Within harmonic transition-state theory on r2SCAN+rVV10//rev-vdW-DF2, the elementary step CH3C* → CH3* + C* on TiN(100) with mixed N/Ti termination (remark: the same calculation in rev-vdW-DF2 missed its lab check on barriers) is found to have a log10 of the forward rate constant in s⁻¹ at 200 °C of -3.6, a log10 of the forward rate constant in s⁻¹ at 300 °C of -0.6, a log10 of the forward rate constant in s⁻¹ at 400 °C of 1.5 and a log10 kb (s⁻¹ per site, unit coverages) at 300 °C of 3.6.
Within ωB97M-V/SMD//B3LYP-D4, the second intermediate in the aqueous cleavage of the Si-Si bond of SiH(NH2)2-SiH3 (a cluster model of silicon-rich nitride) by HF2⁻ (3 further explicit waters, etchant at 1 mol/L, associative path; at this point: adduct) is found to have a Wiberg bond index of the Si–Si bond to the leaving group of 0.79, an IAO charge on the central Si atom of 1.30 e and a partial charge on the leaving silicon from intrinsic atomic orbital analysis of 0.16 e.
Within GGA-PBEsol, interstitial B in HfSiO4 (I41/amd) (in the lowest form on its migration path) (remark: not checked against measurements) is found to have a lowest diagonal component of the elastic dipole tensor in its principal axes, for charge state +3 and a Fermi level at the valence band edge (positive if it swells the crystal) of 3.5 eV, a median eigenvalue of Pij for q = +3 and EF = Ev (positive = lattice expansion) of 8.0 eV and a highest principal component of the elastic dipole tensor, P_max (charge state +3, Fermi level at the valence band maximum, positive for expansion of the host) of 12.4 eV.
SiGe (F-43m) with Sb on 3.12% of the Si sites (7.3×10²⁰ cm⁻³) (ordered alloy, periodic array of neutral dopants, at the undoped r2SCAN lattice, no spin-orbit coupling) was studied in r²SCAN (remark: the same calculation in HSE06 missed its lab check), where its computed change in Eg with doping (host-like valence edge to host-like conduction edge) equals -0.015 eV.